We ran WC on Ge2Sc2Se5 in P-3m1 and found that its directionally averaged hole effective mass (harmonic mean) is 0.704 m_e.

We ran r2SCAN meta-GGA on GST-225 in Cm, no. 8 and found that its a-axis lattice constant is 13.59 Å, its unit cell dimension b is 6.084 Å, its c-axis lattice parameter is 9.592 Å, its mass density is 5.957 g/cm3, its average nearest-neighbor distance is 2.817 Å and its conventional-cell β is 133.8 degrees. Measurements on Ge2Sb2Te5 (phase not stated) find a density of 6.15 g/cm³ (approximate).